[r²SCAN] In2O3:Br (Ia-3, 4.17% of O sites, [Br] = 1.9×10²¹ cm⁻³), periodic array of neutral dopants, at the undoped r2SCAN lattice, site symmetry 1 (remark: not checked against measurements): average bond length around Br = 2.583 Å, smallest first-neighbour distance around bromine = 2.462 Å, longest Br nearest-neighbor bond length = 2.720 Å, displacement of the Br atom from its ideal lattice site = 0.35 Å, mean radius R1 of the replaced atom's first coordination shell in the dopant-free host = 2.188 Å